First-principles data

With DFT (PBEsol), we obtain for the band of the Si-O stretch of O bonded to Hf and Si (mixed with the Hf-O stretch of O bonded to Hf and Si; motion of the slab's own bonds; one mode per cell) at the reacting site before the step O-Hf(C5H5)(NMe2)2* → O-HfH(C5H5)(NMe2)* + MeN=CH2 (earlier: HfCp(NMe2)3 binds at O-H and loses NMe2 as HNMe2) on alpha-cristobalite SiO₂ (101) surface carrying 4.9 × 10¹⁴ single silanols/cm² (1.6 nm² cell) (remark: such values missed their lab check in r2SCAN+rVV10) a harmonic wavenumber of 1017 1/cm.
Calculations on the reaction Ru(tmm)(CO)3 → Ru(tmm)(CO)2* + CO* (Ru(tmm)(CO)3 = tricarbonyl(trimethylenemethane)ruthenium) at a full inhibitor layer of benzotriazole (bound by benzotriazole → C6H5N3*; 1.9 per nm²), less one molecule per cell, on bare Ru(0001) (1.57 nm² cell, gas at 10 Pa) with transition-state theory on rev-vdW-DF2//r2SCAN+rVV10 (remark: not checked against measurements; the product can fall back, so it assumes a further step that takes 1 s; with estimated vibrations) yield a base-10 logarithm of the per-site net rate in s⁻¹ at 150 °C, assuming no competing reactions of 3.1, a base-10 logarithm of the per-site net rate in s⁻¹ at 250 °C, assuming no competing reactions of 2.5 and a base-10 logarithm of the per-site net rate in s⁻¹ at 350 °C, assuming no competing reactions of 2.1.